rhombohedral PbCs4Cl6 [R-3c]
functional: r2SCAN+rVV10 shifted to the HSE06 gap
refractive index at 589 nm (across c): 1.75
refractive index at 589 nm (along c): 1.76

tetragonal U2LiRbSe5 [I4/mcm]
functional: r2SCAN+rVV10 shifted to the HSE06 gap
refractive index at 589 nm (across c): 2.74
refractive index at 589 nm (along c): 2.70

monoclinic BiBaBS4 [P21/m]
functional: r2SCAN shifted to the HSE06 gap
refractive index at 589 nm (nearly perpendicular to the ab plane): 2.88
refractive index at 589 nm (along b): 2.98
refractive index at 589 nm (at 8° from a): 3.01

LiAgMnI4 [I-4]
functional: r2SCAN+U+rVV10 shifted to the HSE06 gap
refractive index at 589 nm (across c): 2.06
refractive index at 589 nm (along c): 2.05

Sr2PbCdCl8 [P2/m]
functional: r2SCAN shifted to the HSE06 gap + spin-orbit coupling
refractive index at 589 nm (at 45° from c): 1.80
refractive index at 589 nm (at 45° from a): 1.84
refractive index at 589 nm (along b): 1.88

NaLuO2 [R-3m]
functional: r2SCAN shifted to the HSE06 gap
refractive index at 589 nm (across c): 1.89
refractive index at 589 nm (along c): 1.79

tetragonal PuRbSe4 [P4/nbm]
functional: r2SCAN+rVV10 shifted to the HSE06 gap
refractive index at 589 nm (across c): 2.74
refractive index at 589 nm (along c): 2.32

triclinic Nb2S9 [P-1]
functional: r2SCAN+rVV10 shifted to the HSE06 gap
refractive index at 589 nm (at 36° from c): 2.76
refractive index at 589 nm (at 45° from b): 2.99
refractive index at 589 nm (at 41° from a): 3.65

FrLiMgTe2 [I-4m2]
functional: r2SCAN shifted to the HSE06 gap + spin-orbit coupling
refractive index at 589 nm (across c): 2.37
refractive index at 589 nm (along c): 2.35

monoclinic VNiTlBr6 [C2]
functional: r2SCAN+U+rVV10 shifted to the HSE06 gap
refractive index at 589 nm (at 38° from a): 2.20
refractive index at 589 nm (along b): 2.25
refractive index at 589 nm (at 39° from c): 2.34

triclinic Co2SrCsBr8 [P-1]
functional: r2SCAN+U+rVV10 shifted to the HSE06 gap
refractive index at 589 nm (at 36° from c): 1.53
refractive index at 589 nm (at 49° from a): 1.78
refractive index at 589 nm (at 15° from b): 1.97

high-temperature monoclinic bismuth phosphate
functional: r2SCAN shifted to the HSE06 gap + spin-orbit coupling
refractive index at 589 nm (at 33° from a): 1.97
refractive index at 589 nm (along b): 1.99
refractive index at 589 nm (at 39° from c): 2.07